DFT results

Crystal  Symmetry  System  Functional  Remark  Substitution energy [eV]
AgSrSi  I-4m2  Zn substitutional on Ag, substitution level 1/10  PET-OMAD-S (machine-learned potential)  -  -0.17
delafossite InAgO2  R-3m  Hf substitutional on In, substitution level 1/7  PET-OMat-S (machine-learned potential)  -  -5.06
Pd5Y2Si2  P4/mmm  Ge substitutional on Si, substitution level 1/8  r²SCAN+SOC  doubtful: it includes the strain energy of another functional's geometry  0.43
BeMgSi2P4  I-4  Pb substitutional on Si (site 2 of 2), substitution level 1/10  r2SCAN  -  1.27
La4SbAs2Te  P2/m  Br substituting for Te, 1 in 4  PBEsol  -  -0.20
Sr4Zn2AlSi5  P-6m2  Hg substituting for Zn, 1 in 6  OFR2  doubtful: it includes the strain energy of another functional's geometry  0.13
ZnAs2  P21/c  Cd substitutional on Zn (site 1 of 2), substitution level 1/16  rev-vdW-DF2  doubtful: it includes the strain energy of another functional's geometry  0.49
NbMo3  P4/mmm  Sn substituting for Nb, 1 in 8  r²SCAN+SOC  doubtful: it includes the strain energy of another functional's geometry  1.46
ordered W0.5Mo0.5C  Imm2  S substitutional on C (next to 4 Mo and 2 W), substitution level 1/16  PBEsol  -  0.19
L12 CuAu3  -  As substitutional on Au, substitution level 1/24  PET-OMat-S (machine-learned potential)  -  0.73
Sn3Ti5  P63/mcm  Fe substitutional on Sn, substitution level 1/12  r2SCAN  -  1.66
ZrI2Cl  Ama2  Ta substitutional on Zr, substitution level 1/8  MS-PBEl  doubtful: it includes the strain energy of another functional's geometry  3.08
Al4NP3  Amm2  Pb substitutional on Al (next to 4 P), substitution level 1/24  PET-MAD-S 1.6 (machine-learned potential)  -  2.82
TiHfP  P31m  Mn substitutional on Hf, substitution level 1/9  r2SCAN  -  1.60
ReNbS4  P-1  Ta substitutional on Nb, substitution level 1/6  SevenNet-0 (machine-learned potential)  doubtful: it includes the strain energy of another functional's geometry  -0.25
β-PbO  Pbcm  Na substitutional on Pb, substitution level 1/16  PET-OMat-S (machine-learned potential)  doubtful: it includes the strain energy of another functional's geometry  0.02
Pd4Sr2GeAs3  C222  La substitutional on Sr, substitution level 1/6  HSE06  doubtful: it includes the strain energy of another functional's geometry  -1.21
Ta2MoAlN2  P21/m  Ti substituting for Ta (site 1 of 2), 1 in 8  PBEsol  -  -1.42
Pd6HfSc  P63/mmc  Mn substitutional on Sc, substitution level 1/4  PBEsol  -  2.95
In2Ag9Sr3  C2/m  Ba substitutional on Sr (18-fold site), substitution level 1/6  HSE06  -  -0.16
ZrHfAsP  P-3m1  Y substitutional on Hf, substitution level 1/8  r²SCAN+SOC  doubtful: it includes the strain energy of another functional's geometry  -0.51
Mo2AlLiO8  P-1  Ta substitutional on Mo (site 1 of 2), substitution level 1/8  HSE06  -  -0.46
BaAs2P  C2/m  S substitutional on P, substitution level 1/8  rev-vdW-DF2  doubtful: it includes the strain energy of another functional's geometry  0.59
Ga3In3P2Sb4  Cm  Pb substitutional on In (site 1 of 3), substitution level 1/9  r2SCAN  -  0.97
zincblende ZnTe  -  Re substitutional on Zn, substitution level 1/16  PBEsol  -  4.69
Cu4AgLa2Ge3  P-4m2  Ga substitutional on Ge (4-fold site), substitution level 1/12  r2SCAN  -  0.09
InHf2N  P63/mmc  Zr substitutional on Hf, substitution level 1/16  r2SCAN  -  -0.20
BaRu4Sb12  Im-3  Os substituting for Ru, 1 in 8  PET-OMat-S (machine-learned potential)  -  0.61
NaCsSe  P4/nmm  Cd substitutional on Na, substitution level 1/8  HSE06  doubtful: it includes the strain energy of another functional's geometry  2.08
InSc2YN4  Cmmm  Ge substitutional on In, substitution level 1/6  HSE06  doubtful  1.30
In4PAsSb2  Amm2  S substitutional on As, substitution level 1/4  SG4  doubtful: it includes the strain energy of another functional's geometry  -0.12
Sn3Ge8Si  Cm  As substitutional on Ge (site 8 of 8), substitution level 1/24  HSE06  doubtful: it includes the strain energy of another functional's geometry  0.40